DFT results

Q: What does DFT (r2SCAN) give for In-Ga-O in the amorphous phase, cation composition In:Ga = 2:1 (remark: a learned potential made the glass)?
A: The share of linked metal-oxygen polyhedra that share a corner is 71 %, the share of linked metal-oxygen polyhedra that share an edge is 29 % and the share of linked metal-oxygen polyhedra that share a face is 0 %.

Task: estimate the DFT (r2SCAN) result for amorphous In-Zn oxide (In:Zn = 2:1) (remark: a learned potential made the glass).
Answer: share of linked metal-oxygen polyhedra that share a corner 73 %, share of linked metal-oxygen polyhedra that share an edge 27 % and share of linked metal-oxygen polyhedra that share a face 1 %

Task: estimate the DFT (r2SCAN) result for In-Ga-Zn-O in the amorphous phase, cation composition In:Ga:Zn = 1:2:1 (remark: a learned potential made the glass).
Answer: share of linked metal-oxygen polyhedra that share a corner 82 %, share of linked metal-oxygen polyhedra that share an edge 18 % and share of linked metal-oxygen polyhedra that share a face 0 %

Q: What does DFT (r2SCAN) give for In-W-O in the amorphous phase, cation composition In:W = 5:1 (remark: a learned potential made the glass; not checked against measurements)?
A: The share of linked metal-oxygen polyhedra that share a corner is 69 %, the share of linked metal-oxygen polyhedra that share an edge is 30 % and the share of linked metal-oxygen polyhedra that share a face is 1 %.

Q: What does DFT (r2SCAN) give for In-Ga-Mg-O in the amorphous phase, cation composition In:Ga:Mg = 1:1:1 (remark: a learned potential made the glass; not checked against measurements)?
A: The share of linked metal-oxygen polyhedra that share a corner is 75 %, the share of linked metal-oxygen polyhedra that share an edge is 24 % and the share of linked metal-oxygen polyhedra that share a face is 1 %.

Q: What does DFT (r2SCAN) give for In-Ga-Zn-O in the amorphous phase, cation composition In:Ga:Zn = 3:1:2 (remark: a learned potential made the glass)?
A: The share of linked metal-oxygen polyhedra that share a corner is 78 %, the share of linked metal-oxygen polyhedra that share an edge is 22 % and the share of linked metal-oxygen polyhedra that share a face is 0 %.